Relaxed structures from a DFT study of interstitial B at the Si core of the basal 90° Shockley partial in SiC (P63mc)

They can include metastable forms and reference structures, such as a clean host or a free molecule. Learned potentials proposed many of the starting structures, and made any amorphous part.

The defect in the dipole's cell (BC448Si448, net moment 1 μB), relaxed in r2SCAN:
897
Lattice="19.5527 -20.1928 -1.5565 17.7566 20.1928 1.5522 0 0 12.3107" pbc="T T T"
C 8.895 -5.504 -0.064
C 17.579 -17.971 -0.008
Si 19.369 -17.344 -0.006
C 19.452 -15.451 -0.009
Si 15.933 -14.803 -0.008
Si 21.241 -14.823 -0.011
C 15.967 -12.912 -0.01
C 21.283 -12.92 -0.014
Si 14.203 -12.283 -0.011
Si 19.511 -12.289 -0.012
Si 24.854 -12.308 -0.022
C 14.205 -10.408 -0.013
C 19.524 -10.396 -0.013
C 24.87 -10.395 -0.017
Si 12.43 -9.795 -0.015
Si 17.745 -9.769 -0.013
Si 28.437 -9.766 -0.019
Si 23.09 -9.749 -0.015
C 12.416 -7.92 -0.02
C 17.727 -7.875 -0.013
C 23.09 -7.834 -0.014
C 28.453 -7.838 -0.013
Si 8.887 -7.353 -0.036
Si 14.175 -7.287 -0.014
Si 19.497 -7.239 -0.013
Si 24.875 -7.184 -0.015
Si 30.253 -7.234 -0.009
C 14.135 -5.409 -0.011
C 19.446 -5.348 -0.012
C 24.86 -5.262 -0.014
C 30.296 -5.335 -0.002
Si 10.65 -4.889 -0.021
Si 5.415 -4.811 -0.022
Si 15.88 -4.751 -0.009
Si 21.212 -4.699 -0.015
Si 32.113 -4.719 -0.004
Si 26.662 -4.592 0.004
C 10.657 -3.058 -0.011
C 5.497 -2.925 -0.019
C 15.777 -2.86 -0.003
C 21.093 -2.804 -0.019
C 32.221 -2.82 0.001
C 26.666 -2.616 0.022
Si 13.991 -2.257 0.001
Si 3.797 -2.238 0.011
Si 19.269 -2.195 -0.011
Si 30.449 -2.165 -0.001
Si 24.694 -2.064 -0.021
C 13.782 -0.369 0.025
C 19.043 -0.311 -0.007
C 30.748 -0.273 0.003
C 36.018 -0.309 0.001
C 4.059 -0.345 0.073
Si 5.935 0.243 0.123
Si 11.99 0.226 0.069
Si 27.101 0.615 0.559
Si 9.406 0.202 1.2
C 8.077 -3.028 1.361
C 8.965 2.094 1.412
C 20.232 -17.981 1.537
C 22.118 -15.465 1.53
C 16.803 -15.438 1.53
Si 18.582 -14.811 1.529
Si 23.918 -14.85 1.521
C 13.323 -12.889 1.529
C 18.622 -12.914 1.527
C 23.953 -12.937 1.519
Si 16.855 -12.286 1.527
Si 22.179 -12.293 1.524
C 11.55 -10.413 1.525
C 16.861 -10.402 1.526
C 22.195 -10.391 1.524
C 27.542 -10.41 1.52
Si 9.774 -9.806 1.522
Si 15.086 -9.781 1.526
Si 20.412 -9.76 1.526
Si 25.765 -9.751 1.521
C 9.769 -7.942 1.51
C 15.067 -7.897 1.524
C 20.4 -7.858 1.526
C 25.771 -7.826 1.524
Si 11.534 -7.327 1.524
Si 16.829 -7.259 1.526
Si 22.178 -7.217 1.525
Si 27.559 -7.186 1.526
C 6.262 -5.454 1.515
C 11.514 -5.467 1.527
C 16.779 -5.373 1.529
C 22.135 -5.32 1.523
C 27.574 -5.262 1.534
Si 8.035 -4.877 1.456
Si 13.247 -4.79 1.527
Si 18.534 -4.726 1.527
Si 23.913 -4.657 1.518
Si 29.406 -4.67 1.533
C 2.898 -2.871 1.542
C 13.171 -2.9 1.539
C 18.417 -2.833 1.529
C 23.805 -2.76 1.505
C 29.485 -2.772 1.541
Si 6.378 -2.358 1.526
Si 11.4 -2.313 1.524
Si 16.612 -2.218 1.538
Si 21.951 -2.164 1.518
Si 33.151 -2.189 1.542
C 21.673 -0.284 1.524
C 33.397 -0.296 1.532
Si 19.878 0.332 1.535
Si 35.181 0.328 1.541
Si 29.959 0.377 1.545
Si 25.011 0.572 1.457
C 14.376 2.175 1.547
C 19.708 2.224 1.538
Si 5.181 2.797 1.544
Si 10.749 2.755 1.513
Si 16.145 2.82 1.543
Si 21.448 2.875 1.537
C 5.247 4.698 1.535
C 10.685 4.657 1.529
C 16.062 4.711 1.54
C 21.383 4.759 1.542
C 31.915 4.769 1.547
Si 7.054 5.307 1.507
Si 12.466 5.312 1.537
Si 17.831 5.356 1.539
Si 23.132 5.421 1.549
Si 28.416 5.456 1.549
C 7.077 7.229 1.525
C 12.443 7.221 1.539
C 17.795 7.251 1.541
C 23.111 7.297 1.546
C 28.422 7.32 1.542
Si 10.655 7.848 1.536
Si 16.011 7.867 1.541
Si 21.336 7.895 1.542
Si 26.647 7.919 1.545
C 10.662 9.765 1.541
C 16.009 9.76 1.542
C 21.328 9.771 1.541
C 26.644 9.779 1.536
Si 14.233 10.394 1.543
Si 19.558 10.398 1.542
Si 24.868 10.387 1.538
C 14.26 12.299 1.547
C 19.576 12.288 1.544
C 24.87 12.254 1.534
Si 16.048 12.923 1.547
Si 21.351 12.901 1.541
C 21.396 14.782 1.543
Si 27.695 -2.081 1.583
C 11.155 -0.424 1.59
C 1.35 -0.318 1.555
C 16.386 -0.333 1.555
Si 3.156 0.302 1.57
Si 14.566 0.282 1.58
C 3.353 2.194 1.552
C 30.079 2.275 1.565
C 24.866 2.431 1.553
Si 31.853 2.882 1.551
Si 26.624 3.025 1.614
C 26.646 4.871 1.578
C 16.108 14.817 1.551
Si 17.902 15.447 1.551
C 18.018 17.343 1.558
Si 16.271 17.987 1.557
C 6.748 -0.522 1.759
C 28.19 -0.237 1.757
C 8.28 -0.528 2.472
Si 8.813 -2.358 2.905
Si 8.887 -7.339 3.044
C 8.884 -5.48 3.019
Si 10.624 -4.833 3.048
C 26.579 -2.681 3.046
Si 24.68 -2.107 3.03
C 30.83 -0.254 3.047
C 24.342 -0.23 3.011
Si 7.94 2.718 2.971
C 7.952 4.641 3.025
C 17.574 -17.969 3.072
Si 19.365 -17.343 3.073
C 19.45 -15.45 3.069
Si 15.945 -14.787 3.07
Si 21.239 -14.822 3.067
C 15.975 -12.902 3.068
C 21.282 -12.919 3.063
Si 14.206 -12.283 3.069
Si 19.51 -12.289 3.066
Si 24.855 -12.31 3.056
C 14.207 -10.41 3.066
C 19.523 -10.396 3.065
C 24.87 -10.397 3.06
Si 12.433 -9.799 3.064
Si 17.744 -9.769 3.066
Si 23.088 -9.753 3.063
Si 28.436 -9.763 3.06
C 12.422 -7.93 3.058
C 17.725 -7.876 3.066
C 23.084 -7.841 3.064
C 28.45 -7.832 3.067
Si 14.178 -7.288 3.062
Si 19.496 -7.241 3.065
Si 24.866 -7.193 3.062
Si 30.245 -7.215 3.075
C 14.139 -5.41 3.062
C 19.444 -5.35 3.066
C 24.842 -5.281 3.059
C 30.278 -5.298 3.086
Si 5.416 -4.816 3.064
Si 15.88 -4.749 3.068
Si 21.21 -4.703 3.062
Si 32.104 -4.707 3.077
Si 26.633 -4.615 3.059
C 5.503 -2.939 3.073
C 10.58 -2.939 3.054
C 15.774 -2.856 3.074
C 21.09 -2.81 3.059
C 32.202 -2.812 3.086
Si 13.982 -2.251 3.083
Si 3.792 -2.247 3.082
Si 19.268 -2.197 3.067
Si 30.432 -2.119 3.08
C 13.696 -0.369 3.137
C 3.976 -0.349 3.113
C 19.036 -0.314 3.069
C 36.019 -0.307 3.089
Si 5.768 0.24 3.147
Si 0.514 0.319 3.101
Si 17.238 0.31 3.082
Si 22.513 0.367 3.051
Si 32.576 0.351 3.07
C 6.067 2.131 3.067
C 11.658 2.117 3.084
C 17.059 2.203 3.079
C 32.709 2.247 3.084
C 22.327 2.256 3.081
C 27.514 2.384 3.141
Si 2.487 2.831 3.095
Si 13.448 2.779 3.087
Si 18.811 2.846 3.076
Si 34.484 2.865 3.082
Si 24.035 2.955 3.101
Si 29.27 2.995 3.094
C 13.373 4.678 3.078
C 18.731 4.733 3.078
C 24.011 4.823 3.101
C 29.292 4.847 3.083
Si 9.756 5.276 3.063
Si 15.152 5.332 3.08
Si 20.489 5.381 3.08
Si 31.065 5.43 3.084
Si 25.764 5.466 3.106
C 9.757 7.204 3.073
C 15.121 7.235 3.08
C 20.458 7.268 3.08
C 25.761 7.327 3.09
Si 7.978 7.862 3.067
Si 13.333 7.854 3.08
Si 18.679 7.88 3.079
Si 23.986 7.916 3.084
Si 29.308 7.916 3.082
C 13.337 9.758 3.082
C 18.673 9.766 3.08
C 23.982 9.779 3.078
Si 11.559 10.406 3.083
Si 16.9 10.396 3.082
Si 22.21 10.397 3.079
C 11.582 12.323 3.091
C 16.925 12.293 3.085
C 22.22 12.275 3.079
Si 13.379 12.936 3.088
Si 18.705 12.917 3.084
Si 23.994 12.871 3.072
C 13.433 14.834 3.094
C 18.763 14.806 3.088
Si 20.547 15.428 3.085
Si 15.24 15.457 3.092
C 15.356 17.354 3.098
Si 18.922 17.978 3.098
Si 11.819 0.217 3.185
Si 27.877 0.571 3.443
Si 8.341 0.212 4.293
C 8.063 -3.007 4.495
Si 29.972 0.533 4.497
C 8.794 2.08 4.502
C 20.227 -17.98 4.613
Si 22.035 -17.359 4.613
C 22.116 -15.464 4.605
C 16.8 -15.44 4.61
Si 18.58 -14.813 4.609
Si 23.917 -14.849 4.597
C 13.319 -12.897 4.608
C 18.621 -12.916 4.606
C 23.953 -12.937 4.595
Si 16.855 -12.286 4.608
Si 22.178 -12.294 4.602
C 11.55 -10.415 4.603
C 16.861 -10.402 4.607
C 22.194 -10.393 4.602
C 27.541 -10.411 4.596
Si 9.775 -9.808 4.598
Si 15.085 -9.78 4.605
Si 20.412 -9.761 4.604
Si 25.764 -9.752 4.599
C 9.77 -7.945 4.583
C 15.067 -7.896 4.603
C 20.399 -7.859 4.604
C 25.767 -7.827 4.602
Si 11.533 -7.325 4.588
Si 16.829 -7.259 4.605
Si 22.176 -7.22 4.603
Si 27.552 -7.179 4.605
C 6.263 -5.46 4.597
C 11.513 -5.461 4.581
C 16.779 -5.374 4.606
C 22.133 -5.322 4.602
C 27.544 -5.245 4.612
Si 8.026 -4.868 4.555
Si 13.254 -4.801 4.601
Si 18.534 -4.727 4.606
Si 23.912 -4.664 4.598
Si 29.35 -4.609 4.607
C 2.901 -2.865 4.623
C 13.186 -2.921 4.611
C 18.417 -2.834 4.608
C 23.813 -2.76 4.589
C 29.347 -2.632 4.607
Si 11.419 -2.367 4.624
Si 6.382 -2.298 4.609
Si 16.614 -2.219 4.613
Si 21.95 -2.168 4.597
Si 33.144 -2.183 4.616
Si 27.376 -2.063 4.644
C 1.366 -0.318 4.649
C 16.398 -0.333 4.62
C 21.67 -0.289 4.582
C 33.374 -0.29 4.623
Si 14.591 0.284 4.637
Si 19.874 0.33 4.601
Si 35.168 0.332 4.627
Si 25.074 0.401 4.579
C 3.367 2.189 4.637
C 14.391 2.177 4.62
C 19.702 2.223 4.614
C 24.935 2.301 4.621
C 30.135 2.387 4.626
Si 10.68 2.682 4.597
Si 5.201 2.783 4.628
Si 16.152 2.823 4.618
Si 21.441 2.873 4.615
Si 31.888 2.929 4.624
C 10.652 4.616 4.608
C 5.253 4.688 4.615
C 16.065 4.712 4.617
C 21.379 4.759 4.619
C 26.647 4.849 4.64
C 31.936 4.802 4.622
Si 7.062 5.294 4.587
Si 12.449 5.292 4.614
Si 17.832 5.358 4.617
Si 23.124 5.432 4.625
Si 28.416 5.448 4.63
C 7.079 7.221 4.602
C 12.434 7.211 4.616
C 17.796 7.252 4.618
C 23.106 7.304 4.623
C 28.421 7.316 4.623
Si 10.652 7.849 4.613
Si 16.012 7.867 4.618
Si 21.333 7.898 4.62
Si 26.647 7.922 4.624
C 10.659 9.765 4.618
C 16.01 9.761 4.62
C 21.326 9.773 4.618
C 26.644 9.78 4.615
Si 14.234 10.396 4.621
Si 19.557 10.399 4.62
Si 24.869 10.391 4.615
C 14.261 12.301 4.625
C 19.575 12.288 4.622
C 24.871 12.259 4.611
Si 16.049 12.924 4.625
Si 21.35 12.901 4.62
C 16.11 14.818 4.629
C 21.395 14.781 4.622
Si 17.904 15.448 4.629
C 18.02 17.346 4.637
Si 16.272 17.989 4.638
C 6.597 -0.402 4.688
C 26.842 -0.23 4.733
Si 3.184 0.298 4.671
Si 26.646 2.992 4.655
C 11.025 -0.537 4.834
C 9.485 -0.556 5.511
Si 8.979 -2.388 5.969
C 19.449 -15.452 6.149
Si 15.931 -14.805 6.147
Si 21.239 -14.825 6.146
C 15.966 -12.914 6.145
C 21.282 -12.921 6.142
Si 14.202 -12.285 6.146
Si 19.51 -12.29 6.145
Si 24.853 -12.309 6.134
C 14.205 -10.41 6.144
C 19.523 -10.397 6.144
C 24.868 -10.396 6.138
Si 12.43 -9.796 6.142
Si 17.744 -9.77 6.145
Si 23.087 -9.753 6.141
Si 28.436 -9.764 6.136
C 12.416 -7.921 6.136
C 17.726 -7.876 6.144
C 23.082 -7.842 6.142
C 28.449 -7.834 6.14
Si 8.888 -7.353 6.119
Si 14.176 -7.287 6.142
Si 19.496 -7.241 6.144
Si 24.864 -7.195 6.142
Si 30.244 -7.214 6.135
C 8.895 -5.504 6.091
C 14.136 -5.41 6.145
C 19.444 -5.35 6.144
C 24.837 -5.284 6.145
C 30.274 -5.296 6.131
Si 10.65 -4.889 6.135
Si 5.415 -4.811 6.134
Si 15.88 -4.751 6.146
Si 21.21 -4.703 6.142
Si 32.095 -4.699 6.143
C 10.657 -3.058 6.144
C 5.498 -2.925 6.137
C 21.092 -2.808 6.141
C 32.179 -2.795 6.141
Si 19.267 -2.197 6.146
Si 30.392 -2.116 6.131
C 19.039 -0.312 6.149
C 24.222 -0.252 6.1
C 30.661 -0.226 6.1
Si 22.471 0.358 6.127
Si 32.503 0.361 6.137
C 11.685 2.118 6.14
C 22.327 2.254 6.146
Si 7.951 2.722 6.09
Si 24.041 2.949 6.144
C 7.955 4.644 6.124
Si 9.757 5.279 6.143
Si 7.978 7.862 6.144
C 17.569 -17.972 6.151
Si 19.363 -17.346 6.152
Si 26.627 -4.622 6.17
C 15.778 -2.86 6.153
C 26.566 -2.691 6.214
Si 13.992 -2.257 6.156
Si 3.798 -2.238 6.167
Si 24.644 -2.11 6.158
C 13.782 -0.37 6.18
C 4.06 -0.345 6.229
C 36.012 -0.307 6.163
Si 11.99 0.226 6.224
Si 0.501 0.321 6.175
Si 17.23 0.31 6.162
C 6.098 2.14 6.184
C 17.056 2.203 6.159
C 32.695 2.248 6.162
C 27.489 2.374 6.199
Si 13.46 2.791 6.151
Si 18.81 2.844 6.155
Si 29.256 2.944 6.172
Si 34.477 2.862 6.164
C 13.378 4.684 6.153
C 18.73 4.731 6.156
C 24.013 4.817 6.152
C 29.284 4.815 6.17
Si 15.155 5.336 6.154
Si 20.488 5.38 6.157
Si 31.057 5.417 6.162
Si 25.767 5.459 6.171
C 9.757 7.206 6.15
C 15.122 7.237 6.156
C 20.457 7.268 6.158
C 25.762 7.321 6.164
Si 13.333 7.854 6.154
Si 18.679 7.88 6.158
Si 23.988 7.915 6.16
Si 29.308 7.915 6.161
C 13.336 9.758 6.157
C 18.673 9.766 6.159
C 23.983 9.778 6.155
Si 11.559 10.407 6.157
Si 16.901 10.396 6.159
Si 22.211 10.396 6.157
C 11.583 12.324 6.161
C 16.926 12.294 6.162
C 22.221 12.274 6.157
Si 13.379 12.939 6.164
Si 18.706 12.918 6.162
Si 23.995 12.868 6.152
C 13.432 14.838 6.169
C 18.764 14.807 6.166
Si 20.548 15.431 6.164
Si 15.238 15.459 6.168
C 15.35 17.357 6.174
Si 18.925 17.979 6.179
Si 5.936 0.243 6.279
Si 27.133 0.56 6.408
Si 9.406 0.202 7.355
C 8.077 -3.028 7.517
Si 8.035 -4.877 7.612
Si 25.052 0.558 7.564
C 8.965 2.093 7.567
C 20.229 -17.983 7.692
C 22.117 -15.466 7.686
C 16.794 -15.445 7.687
Si 23.918 -14.851 7.677
Si 18.576 -14.815 7.686
C 13.32 -12.901 7.686
C 18.619 -12.917 7.683
C 23.953 -12.938 7.675
Si 16.851 -12.291 7.684
Si 22.178 -12.294 7.68
C 11.55 -10.417 7.681
C 16.86 -10.406 7.683
C 22.194 -10.392 7.681
C 27.542 -10.411 7.674
Si 9.775 -9.809 7.678
Si 15.085 -9.783 7.682
Si 20.412 -9.761 7.682
Si 25.764 -9.753 7.677
C 9.769 -7.944 7.665
C 15.067 -7.899 7.68
C 20.399 -7.86 7.683
C 25.77 -7.829 7.68
Si 11.534 -7.328 7.68
Si 16.829 -7.26 7.683
Si 22.176 -7.22 7.682
Si 27.558 -7.19 7.684
C 6.263 -5.455 7.671
C 11.514 -5.467 7.683
C 16.779 -5.374 7.685
C 22.132 -5.324 7.683
C 27.57 -5.268 7.69
Si 13.247 -4.79 7.683
Si 18.534 -4.726 7.684
Si 23.908 -4.665 7.685
Si 29.4 -4.67 7.687
C 2.898 -2.871 7.697
C 13.172 -2.9 7.694
C 18.416 -2.833 7.686
C 23.795 -2.769 7.692
C 29.47 -2.768 7.69
Si 6.379 -2.358 7.681
Si 11.4 -2.313 7.679
Si 16.612 -2.218 7.694
Si 21.945 -2.167 7.684
Si 33.134 -2.186 7.684
Si 27.672 -2.106 7.704
C 11.156 -0.424 7.745
C 1.35 -0.318 7.711
C 16.385 -0.333 7.711
C 21.666 -0.287 7.674
C 33.346 -0.291 7.679
C 28.136 -0.249 7.697
Si 3.156 0.302 7.725
Si 14.566 0.282 7.736
Si 19.875 0.331 7.688
Si 35.155 0.329 7.694
Si 29.915 0.381 7.691
C 3.352 2.194 7.708
C 14.375 2.175 7.703
C 19.708 2.224 7.691
C 30.069 2.271 7.709
C 24.885 2.409 7.696
Si 5.181 2.797 7.7
Si 10.749 2.754 7.669
Si 16.145 2.82 7.698
Si 21.449 2.874 7.688
Si 31.845 2.88 7.703
Si 26.63 3.026 7.723
C 5.246 4.698 7.69
C 10.685 4.657 7.684
C 16.061 4.711 7.695
C 21.383 4.758 7.694
C 31.911 4.766 7.701
C 26.649 4.867 7.717
Si 7.054 5.307 7.662
Si 12.466 5.312 7.692
Si 17.83 5.356 7.695
Si 23.132 5.42 7.698
Si 28.42 5.448 7.708
C 7.077 7.229 7.68
C 12.442 7.221 7.694
C 17.795 7.251 7.696
C 23.111 7.295 7.697
C 28.424 7.315 7.701
Si 10.654 7.848 7.69
Si 16.011 7.867 7.696
Si 21.336 7.895 7.696
Si 26.649 7.916 7.702
C 10.66 9.765 7.693
C 16.009 9.761 7.698
C 21.328 9.771 7.696
C 26.645 9.777 7.692
Si 14.233 10.395 7.697
Si 19.558 10.398 7.697
Si 24.869 10.387 7.694
C 14.261 12.3 7.7
C 19.577 12.288 7.7
C 24.87 12.253 7.689
Si 16.048 12.924 7.701
Si 21.352 12.901 7.697
C 16.109 14.818 7.705
C 21.397 14.782 7.699
Si 17.902 15.448 7.705
C 18.017 17.344 7.713
Si 16.269 17.99 7.711
C 6.749 -0.522 7.914
C 8.28 -0.528 8.627
Si 8.813 -2.358 9.06
C 24.337 -0.218 9.145
Si 7.94 2.718 9.126
C 17.568 -17.973 9.226
Si 19.361 -17.346 9.228
C 19.447 -15.452 9.224
Si 15.93 -14.806 9.227
Si 21.237 -14.823 9.222
C 15.967 -12.916 9.224
C 21.281 -12.92 9.22
Si 14.202 -12.289 9.225
Si 19.509 -12.29 9.222
Si 24.855 -12.31 9.212
C 14.206 -10.414 9.221
C 19.523 -10.397 9.221
C 24.871 -10.397 9.216
Si 12.433 -9.8 9.219
Si 17.744 -9.771 9.222
Si 23.09 -9.751 9.219
Si 28.437 -9.766 9.215
C 12.422 -7.931 9.213
C 17.726 -7.877 9.222
C 23.088 -7.837 9.22
C 28.452 -7.839 9.222
Si 8.887 -7.34 9.199
Si 14.178 -7.288 9.217
Si 19.496 -7.24 9.222
Si 24.872 -7.189 9.219
Si 30.252 -7.232 9.22
C 8.884 -5.48 9.174
C 14.138 -5.411 9.218
C 19.444 -5.35 9.223
C 24.855 -5.272 9.22
C 30.294 -5.331 9.222
Si 5.415 -4.817 9.22
Si 10.623 -4.834 9.203
Si 15.879 -4.749 9.223
Si 21.21 -4.702 9.222
Si 32.11 -4.717 9.225
Si 26.654 -4.607 9.223
C 5.503 -2.939 9.228
C 10.58 -2.939 9.21
C 15.773 -2.856 9.23
C 21.088 -2.809 9.222
C 32.215 -2.82 9.228
C 26.64 -2.65 9.221
Si 13.982 -2.251 9.238
Si 3.792 -2.248 9.237
Si 19.267 -2.196 9.226
Si 30.445 -2.158 9.234
Si 24.706 -2.087 9.207
C 19.037 -0.313 9.225
C 30.75 -0.268 9.226
C 36.007 -0.308 9.236
Si 17.239 0.311 9.238
Si 32.529 0.342 9.23
Si 22.513 0.368 9.192
Si 27.49 0.55 9.227
C 6.067 2.131 9.223
C 11.658 2.117 9.24
C 17.06 2.204 9.234
C 32.684 2.235 9.242
C 22.329 2.258 9.227
Si 2.485 2.83 9.25
Si 13.448 2.779 9.243
Si 18.812 2.846 9.23
Si 29.256 2.945 9.248
Si 34.468 2.858 9.241
Si 24.036 2.962 9.241
C 7.952 4.64 9.18
C 13.373 4.678 9.233
C 18.732 4.733 9.232
C 24.012 4.825 9.245
C 29.288 4.813 9.245
Si 9.756 5.276 9.218
Si 15.152 5.332 9.235
Si 20.49 5.38 9.233
Si 31.055 5.412 9.242
C 9.757 7.204 9.228
C 15.121 7.235 9.235
C 20.458 7.268 9.234
C 25.764 7.317 9.245
Si 7.978 7.861 9.222
Si 13.333 7.854 9.235
Si 18.679 7.88 9.234
Si 23.989 7.911 9.238
Si 29.308 7.911 9.239
C 13.336 9.758 9.236
C 18.673 9.766 9.236
C 23.984 9.776 9.233
Si 11.559 10.407 9.231
Si 16.9 10.396 9.236
Si 22.212 10.395 9.235
C 11.581 12.325 9.231
C 16.925 12.294 9.239
C 22.221 12.274 9.235
Si 13.377 12.939 9.236
Si 18.705 12.917 9.239
Si 23.995 12.87 9.228
C 13.429 14.838 9.236
C 18.763 14.807 9.242
Si 20.547 15.428 9.24
Si 15.236 15.46 9.241
C 15.344 17.359 9.244
C 13.696 -0.369 9.293
C 3.977 -0.349 9.267
Si 5.769 0.24 9.302
Si 11.819 0.217 9.341
Si 0.508 0.318 9.252
C 27.491 2.387 9.258
Si 25.77 5.453 9.259
Si 18.921 17.978 9.252
Si 8.341 0.212 10.448
C 28.282 -0.305 10.608
C 9.77 -7.946 10.738
Si 11.533 -7.326 10.743
C 11.513 -5.461 10.736
Si 8.026 -4.868 10.71
C 8.063 -3.007 10.65
C 23.832 -2.743 10.749
Si 27.678 -2.115 10.746
C 21.677 -0.282 10.735
Si 25.042 0.474 10.722
C 8.794 2.08 10.657
Si 7.062 5.294 10.742
C 20.229 -17.981 10.765
Si 22.036 -17.36 10.767
C 22.116 -15.464 10.759
C 16.797 -15.445 10.765
Si 18.578 -14.814 10.764
Si 23.917 -14.848 10.751
C 13.318 -12.902 10.764
C 18.62 -12.917 10.761
C 23.953 -12.937 10.751
Si 16.852 -12.29 10.762
Si 22.179 -12.293 10.757
C 11.55 -10.416 10.757
C 16.86 -10.404 10.76
C 22.195 -10.39 10.758
C 27.542 -10.412 10.752
Si 9.775 -9.809 10.752
Si 15.085 -9.781 10.759
Si 20.414 -9.759 10.759
Si 25.765 -9.751 10.755
C 15.067 -7.896 10.758
C 20.403 -7.856 10.76
C 25.772 -7.826 10.758
Si 16.829 -7.259 10.76
Si 22.182 -7.213 10.758
Si 27.558 -7.183 10.761
C 6.263 -5.461 10.752
C 16.778 -5.373 10.762
C 22.143 -5.314 10.759
C 27.572 -5.249 10.767
Si 13.253 -4.801 10.757
Si 18.533 -4.726 10.761
Si 29.412 -4.684 10.768
Si 23.924 -4.648 10.757
C 2.9 -2.865 10.777
C 13.185 -2.921 10.766
C 18.415 -2.833 10.764
C 29.495 -2.796 10.774
Si 11.419 -2.367 10.779
Si 6.382 -2.299 10.764
Si 16.613 -2.218 10.769
Si 21.96 -2.16 10.753
Si 33.151 -2.194 10.769
C 6.597 -0.403 10.843
C 1.365 -0.319 10.8
C 16.399 -0.333 10.776
C 33.367 -0.298 10.77
Si 3.183 0.297 10.824
Si 14.591 0.284 10.793
Si 19.878 0.332 10.756
Si 35.162 0.327 10.776
Si 29.949 0.391 10.783
C 3.367 2.188 10.791
C 14.391 2.177 10.776
C 19.704 2.225 10.768
C 24.902 2.348 10.776
C 30.064 2.279 10.795
Si 10.68 2.682 10.752
Si 5.201 2.782 10.783
Si 16.153 2.823 10.773
Si 21.442 2.875 10.766
Si 31.843 2.881 10.785
Si 26.639 2.963 10.825
C 10.652 4.616 10.764
C 5.254 4.688 10.77
C 16.066 4.712 10.772
C 21.381 4.761 10.771
C 26.652 4.829 10.797
C 31.912 4.766 10.781
Si 12.449 5.292 10.769
Si 17.833 5.357 10.772
Si 23.126 5.433 10.777
Si 28.417 5.434 10.788
C 7.08 7.221 10.757
C 12.435 7.21 10.771
C 17.797 7.252 10.773
C 23.108 7.303 10.776
C 28.422 7.306 10.778
Si 10.652 7.849 10.767
Si 16.012 7.867 10.773
Si 21.334 7.898 10.774
Si 26.649 7.915 10.779
C 10.661 9.765 10.77
C 16.01 9.761 10.774
C 21.327 9.773 10.773
C 26.645 9.775 10.769
Si 14.233 10.396 10.774
Si 19.557 10.399 10.775
Si 24.87 10.387 10.771
C 14.26 12.302 10.775
C 19.575 12.288 10.777
C 24.871 12.257 10.766
Si 16.047 12.925 10.777
Si 21.35 12.9 10.775
C 16.107 14.819 10.78
C 21.395 14.78 10.777
Si 17.902 15.448 10.782
C 18.016 17.346 10.789
Si 16.266 17.988 10.787
C 11.025 -0.537 10.989
B 26.844 -0.083 11.068
C 9.485 -0.556 11.667
Si 8.979 -2.388 12.125
Si 7.951 2.722 12.245
C 24.225 -0.215 12.263
Si 0.504 0.32 12.326
Si 17.232 0.31 12.318
Si 32.541 0.342 12.316
Si 22.472 0.368 12.284
C 6.098 2.14 12.339
C 11.685 2.118 12.295
C 17.058 2.203 12.315
C 32.69 2.235 12.32
C 22.319 2.261 12.304
Si 13.46 2.791 12.306
Si 18.812 2.844 12.31
Si 29.238 2.928 12.348
Si 34.473 2.858 12.318
Si 24.028 2.968 12.309
C 7.955 4.644 12.279
C 13.378 4.684 12.309
C 18.732 4.731 12.311
C 24.01 4.829 12.312
C 29.283 4.805 12.327
Si 9.757 5.28 12.298
Si 15.156 5.335 12.309
Si 20.49 5.379 12.312
Si 31.051 5.409 12.32
Si 25.77 5.451 12.33
C 9.758 7.207 12.305
C 15.123 7.236 12.311
C 20.459 7.268 12.313
C 25.764 7.316 12.318
Si 7.978 7.861 12.299
Si 13.334 7.853 12.309
Si 18.679 7.88 12.313
Si 23.989 7.911 12.315
Si 29.308 7.913 12.314
C 13.338 9.756 12.312
C 18.673 9.766 12.314
C 23.984 9.776 12.311
Si 11.561 10.402 12.312
Si 16.9 10.396 12.314
Si 22.211 10.394 12.312
C 11.585 12.315 12.316
C 16.924 12.294 12.317
C 22.221 12.273 12.312
Si 13.379 12.934 12.317
Si 18.704 12.918 12.316
Si 23.995 12.868 12.307
C 13.436 14.831 12.321
C 18.762 14.808 12.32
Si 20.547 15.431 12.318
Si 15.241 15.456 12.322
C 15.356 17.354 12.327
Si 18.922 17.978 12.332
C 27.476 2.391 12.41
